First-principles data

Task: estimate the DFT-r2SCAN result for AgScV2Te4 in #160.
Answer: net spin moment 0.0 Bohr magnetons per atom

Q: What does DFT-r2SCAN give for Pa2Ni2In in #127?
A: The net spin moment is 0.0 Bohr magnetons per atom.

Q: What does DFT-r2SCAN give for Ca4LaBi3O in #123?
A: The net spin moment is 0.0 Bohr magnetons per atom.

Q: What does r2SCAN+U give for SrFe2O4 in Pnma?
A: The net spin moment is 0.0 Bohr magnetons per atom.

Task: estimate the DFT-r2SCAN result for In5B6Se6 in #2.
Answer: net spin moment 0.0 Bohr magnetons per atom

Q: What does r2SCAN+D4 give for BiAsO3 in #14?
A: The net spin moment is 0.0 Bohr magnetons per atom.

Task: estimate the DFT-r2SCAN result for Nb4MoSiP2 in #140.
Answer: net spin moment 0.0 Bohr magnetons per atom

Q: What does DFT-r2SCAN give for RbGeF3 in #160?
A: The net spin moment is 0.0 Bohr magnetons per atom.

Task: estimate the PBE0 result for K2BaHgSb2 in Pmc21.
Answer: net spin moment 0.0 Bohr magnetons per atom

Q: What does DFT-r2SCAN give for FeCoNi2 in #131?
A: The net spin moment is 1.5 Bohr magnetons per atom.

Q: What does DFT-r2SCAN give for Sc3MgNbP5 in P63mc?
A: The net spin moment is 0.0 Bohr magnetons per atom.

Task: estimate the DFT-PBEsol result for Nb2CH in #164.
Answer: net spin moment 0.0 Bohr magnetons per atom

Task: estimate the DFT-r2SCAN result for CaY2Se3 in #164.
Answer: net spin moment 0.0 Bohr magnetons per atom

Task: estimate the DFT-r2SCAN result for TaVSb4 in #8.
Answer: net spin moment 0.0 Bohr magnetons per atom

Task: estimate the DFT-r2SCAN result for Sr2LaV2O7 in #139.
Answer: net spin moment 0.0 Bohr magnetons per atom

Task: estimate the DFT-r2SCAN result for aluminum oxide (Al2O3) in #8.
Answer: net spin moment 0.0 Bohr magnetons per atom

Q: What does DFT-r2SCAN give for LiNi3 in #221?
A: The net spin moment is 0.4 Bohr magnetons per atom.

Q: What does DFT-r2SCAN give for Sc3S4 in I-43d?
A: The net spin moment is 0.0 Bohr magnetons per atom.

Task: estimate the DFT-r2SCAN result for RuOsSi3 in #60.
Answer: net spin moment 0.0 Bohr magnetons per atom

Q: What does DFT-r2SCAN give for Li2Cu7NbV2Te12 in #35?
A: The net spin moment is 0.0 Bohr magnetons per atom.

Task: estimate the r2SCAN+rVV10 result for Na2SrCu3Sb3 in P63/mcm.
Answer: net spin moment 0.0 Bohr magnetons per atom

Task: estimate the DFT-r2SCAN result for gallium borate (GaBO3) in #63.
Answer: net spin moment 0.0 Bohr magnetons per atom

Q: What does DFT-r2SCAN give for ordered CuBSe0.5S1.5 in #5?
A: The net spin moment is 0.0 Bohr magnetons per atom.

Q: What does DFT-r2SCAN give for PrZn2 in #74 (remark: 4f moments left out)?
A: The net spin moment is 0.0 Bohr magnetons per atom.